Computed values

At the hybrid DFT (HSE06) level, the nitrogen-hydrogen pair (N_O–H_i) in alpha-quartz germanium oxide in No. 152 (charge +1, spin 1/2, about C1 symmetry, nucleus: N with 1 H at 1.04 Å and 2 Ge at 1.91 to 1.92 Å, part of the defect and with the most spin) shows a net p spin on the atom (in its PAW sphere) of 0.596 electrons.
According to hybrid DFT (HSE06), the carbon-tin pair (C_O–Sn_In) in bixbyite indium sesquioxide in No. 206 (charge 0, spin 1/2, on the In site with 6 O at a mean 2.18 Å, about C1 symmetry, nucleus: O with 4 In at 2.12 to 2.32 Å, 2.98 Å from the atom with the most spin) has a net p spin on the atom (in its PAW sphere) of 0.040 electrons.
At the hybrid DFT (HSE06) level, an osmium dopant on a hafnium site in m-hafnium dioxide (charge +3, spin 1/2, about C1 symmetry, nucleus: O with 1 Os at 1.84 Å and 2 Hf at 2.31 Å, 1.84 Å from the atom with the most spin) shows a net p spin on the atom (in its PAW sphere) of 0.082 electrons.
According to hybrid DFT (HSE06), interstitial ruthenium in wurtzite gallium(III) nitride in No. 186 (charge +1, spin 1/2, about Cs symmetry, nucleus: N with 4 Ga at 1.90 to 2.07 Å and 1 Ru at 2.33 Å, 2.33 Å from the atom with the most spin) (remark: this charge is never the stable one) has a net p spin on the atom (in its PAW sphere) of 0.046 electrons.
At the hybrid DFT (HSE06) level, La on Hf's site next to Ti on Hf's site in HfZrO4 in Pc (polar orthorhombic phase, Hf and Zr in alternate (001) planes, charge 0, spin 1/2, about C1 symmetry, nucleus: O with 1 Ti at 1.86 Å, 1 Zr at 2.24 Å and 1 La at 2.60 Å, 2.23 Å from the atom with the most spin) (remark: a lower, rearranged state exists) shows a net p spin on the atom (in its PAW sphere) of 0.305 electrons.
According to hybrid DFT (HSE06), Li on Al's site next to Li on Al's site in wurtzite AlN in P63mc (charge -1, spin 1/2, about C1 symmetry, nucleus: N with 4 Al at 1.89 to 1.90 Å, 2.83 Å from the atom with the most spin) (remark: the ground state is unsure) has a net p spin on the atom (in its PAW sphere) of 0.018 electrons.
At the hybrid DFT (HSE06) level, the nitrogen-yttrium pair (N_O–Y_Zr) in monoclinic zirconium oxide in No. 14 (charge +1, spin 1/2, on the O site with 3 Zr at a mean 2.09 Å, about C1 symmetry, nucleus: O with 1 N at 1.38 Å and 3 Zr at 2.29 to 2.32 Å, 1.38 Å from the atom with the most spin) shows a net p spin on the atom (in its PAW sphere) of 0.093 electrons.
According to hybrid DFT (HSE06), the aluminum-sodium pair (Al_Si–Na_i) in low quartz (silicon dioxide) (charge +1, spin 1/2, about C1 symmetry, nucleus: O with 2 Si at 1.60 to 1.63 Å, 2.57 Å from the atom with the most spin) (remark: HSE06, which gave the structure, may spread the hole too far) has a net p spin on the atom (in its PAW sphere) of 0.055 electrons.
At the hybrid DFT (HSE06) level, the copper-sodium pair (Cu_Zn–Na_Zn) in wurtzite zinc(II) oxide (charge 0, spin 1, about Cs symmetry, nucleus: O with 1 Cu at 1.89 Å and 3 Zn at 2.02 to 2.04 Å, 1.89 Å from the atom with the most spin, mean of 2 alike) shows a net p spin on the atom (in its PAW sphere) of 0.212 electrons.
At the hybrid DFT (HSE06) level, the nitrogen-vacancy pair (N_O–V_O) in cubic magnesia (MgO) in No. 225 (charge +2, spin 1/2, about C2 symmetry, nucleus: N with 6 Mg at 2.07 to 2.22 Å, part of the defect and with the most spin) shows a net p spin on the atom (in its PAW sphere) of 0.513 electrons.
According to hybrid DFT (HSE06), a silver dopant on a titanium site in tetragonal strontium titanium oxide (charge -1, spin 1, about C1 symmetry, nucleus: O with 1 Ti at 1.84 Å, 1 Ag at 2.09 Å and 3 Sr at 2.57 to 2.77 Å, 2.09 Å from the atom with the most spin, mean of 3 alike) (remark: some of the distortion may be the host's own) has a net p spin on the atom (in its PAW sphere) of 0.130 electrons.
At the hybrid DFT (HSE06) level, the iron-germanium pair (Fe_Ga–Ge_Ga) in monoclinic gallia (charge +1, spin 5/2, on the Ga site with 4 O at a mean 1.84 Å and the Ga site with 6 O at a mean 2.00 Å, about C1 symmetry, nucleus: O with 3 Ga at 1.85 to 2.09 Å and 1 Fe at 2.10 Å, 2.1 Å from the atom with the most spin) shows a net p spin on the atom (in its PAW sphere) of 0.058 electrons.
At the hybrid DFT (HSE06) level, Co on Hf's site in HfSiO4 in I41/amd (charge -3, spin 1, about C2v symmetry, nucleus: O with 1 Si at 1.60 Å, 1 Hf at 2.10 Å and 1 Co at 2.15 Å, 2.15 Å from the atom with the most spin, mean of 2 alike) shows a net p spin on the atom (in its PAW sphere) of 0.005 electrons.
At the hybrid DFT (HSE06) level, the carbon-yttrium pair (C_O–Y_Al) in α-aluminium oxide (charge 0, spin 1, about C1 symmetry, nucleus: O with 4 Al at 1.85 to 1.97 Å, 2.65 Å from the atom with the most spin) shows a net p spin on the atom (in its PAW sphere) of 0.033 electrons.
At the hybrid DFT (HSE06) level, the aluminum-beryllium pair (Al_B–Be_B) in h-boron nitride (at the measured lattice, charge 0, spin 1/2, about C1 symmetry, nucleus: N with 2 B at 1.41 Å and 1 Be at 1.55 Å, 2.55 Å from the atom with the most spin) shows a net p spin on the atom (in its PAW sphere) of 0.044 electrons.
According to hybrid DFT (HSE06), Ge on Y's site next to N on O's site in cubic Y2O3 in Ia-3 (charge -1, spin 1/2, on the Y site with 6 O at a mean 2.28 Å, about C1 symmetry, nucleus: O with 3 Y at 2.15 to 2.21 Å, 2.84 Å from the atom with the most spin) (remark: this charge is never the stable one) has a net p spin on the atom (in its PAW sphere) of 0.010 electrons.
At the hybrid DFT (HSE06) level, the tantalum-zinc pair (Ta_Sn–Zn_Sn) in cassiterite (stannic oxide) (charge +1, spin 1, about C1 symmetry, nucleus: O with 2 Sn at 2.19 to 2.21 Å and 1 Zn at 2.22 Å, 2.88 Å from the atom with the most spin) shows a net p spin on the atom (in its PAW sphere) of 0.735 electrons.